According to PBE+D3(BJ), a 2D sheet of ordered GaTe0.5Se0.5 (P3m1, No. 156) (3-layer) has a cleavage energy of 0.3 J/m². At the SevenNet-0+D3(BJ) (machine-learned potential) level, a 2D sheet of ordered In0.5Ga0.5S (P63mc, No. 186) (1L) shows a cleavage energy of 0.3 J/m². According to PBE+D3(BJ), a sheet of 2H-TaS2 (P63/mmc) (5 layers) has a cleavage energy of 0.6 J/m². At the PBE+D3(BJ) level, a sheet of LiO4I (I41/a) (2 layers) shows a cleavage energy of 0.4 J/m².